| Crystal | Space group | Case | Method | Remark | Result |
|---|---|---|---|---|---|
| monoclinic Y2Th6P15Cl | Cm, #8 | - | r²SCAN | doubtful: the average over energy may be far from the value at the Fermi level itself, and can even change the other way | density of states N(E) averaged over approximately EF ± 0.4 eV 0.147 states/eV per atom |
| Ga2AsI | Cm | - | LDA | - | density of states N(E) averaged over approximately EF ± 0.4 eV 0.185 states/eV per atom |
| trigonal TiNb2CN2 | P-3m1, #164 | neutral N antisite on the C site, cell size N_atoms = 24 | PBE | - | density of states N(E) averaged over approximately EF ± 0.4 eV 0.429 states/eV per atom |
| trigonal NbTiAl10 | P312, #149 | Al-site Sn (site 2 of 5), site fraction 1/30 | PBE | - | density of states N(E) averaged over approximately EF ± 0.4 eV 0.566 states/eV per atom |
| trigonal Au3Mg2 | P-3m1, #164 | Mg-site Pb, 25% Pb doping | PBEsol | - | density of states N(E) averaged over approximately EF ± 0.4 eV 0.332 states/eV per atom |
| trigonal CoPdNi | P3m1, #156 | Ni-site Mn, 11.1% Mn doping | PBEsol | - | density of states N(E) averaged over approximately EF ± 0.4 eV 1.185 states/eV per atom; degree of spin polarisation around EF -57.61 %; total spin magnetic moment of the cell 27.08 μ_B; largest single-site spin moment (m_max) 3.251 μ_B |
| orthorhombic Al3B4N6P | Imm2, #44 | - | PBE | - | density of states N(E) averaged over approximately EF ± 0.4 eV 0.077 states/eV per atom |
| D023 HfAl3 | - | Hf-site Zr, 25% Zr doping | LDA | - | density of states N(E) averaged over approximately EF ± 0.4 eV 0.302 states/eV per atom |
| tetragonal Ni | I4/mmm, #139 | Zn on a lattice site, 12.5% Zn-doped, under +1.5% (001) epitaxial strain | optB88-vdW | - | density of states N(E) averaged over approximately EF ± 0.4 eV 1.323 states/eV per atom; degree of spin polarisation around EF -47.14 %; total spin magnetic moment of the cell 3.179 μ_B; largest single-site spin moment (m_max) 0.487 μ_B |
| W | Im-3m | Hf substituting for W, 1 in 32 | r²SCAN | - | density of states N(E) averaged over approximately EF ± 0.4 eV 0.386 states/eV per atom |
| W2Ge3 | I4/mmm | - | SCAN | - | density of states N(E) averaged over approximately EF ± 0.4 eV 0.512 states/eV per atom |
| trigonal ScAgGe | P31m, #157 | - | LDA | - | density of states N(E) averaged over approximately EF ± 0.4 eV 0.269 states/eV per atom |
| HfZr3Au6In6 | Fmm2 | - | revPBE | - | density of states N(E) averaged over approximately EF ± 0.4 eV 0.631 states/eV per atom |
| monoclinic Ca2ZnGe3H2 | Pm, #6 | Ca-site Rb (site 1 of 2), site fraction 1/8 | PBE | - | density of states N(E) averaged over approximately EF ± 0.4 eV 0.115 states/eV per atom |
| tetragonal BaCuGaP2 | I-4m2, #119 | neutral vacancy on the Cu sublattice, cell size N_atoms = 25 | PBEsol | doubtful | density of states N(E) averaged over approximately EF ± 0.4 eV 0.219 states/eV per atom |
| CrFeB4 | P-6m2 | Co substituting for Fe, 1 in 4 | WC | - | density of states N(E) averaged over approximately EF ± 0.4 eV 0.474 states/eV per atom |